Computed values

Ru(0001) with a quarter monolayer of atomic oxygen adsorbed at hcp hollows in a (2×2) arrangement, surface Ru atom (bonded to 9 Ru, and to 2 C of the adsorbate; 1.1 Å below the adsorbate-free surface's top heavy atom; one of 2 alike) beside reacted PhSH (split into C6H5S (on O and Ru) and H (on Ru)), coverage 0.99 per nm²
functional: r²SCAN+rVV10
remark: other products may be lower
shortest bond length Ru-Ru: 2.65 Å
longest bond length Ru-Ru: 2.76 Å
shortest bond length Ru-C (to the adsorbate): 2.28 Å
longest bond length Ru-C (to the adsorbate): 2.39 Å